Simulation summary

PBE run on Ga2AlN3 [P3m1, #156] finished: softest optical mode frequency at q = 0 (negative if unstable) = 122.5 1/cm
PBE0 run on Mn2SeSO8 [Amm2, #38], FM state finished: net magnetic moment μ = 0.8 μB per atom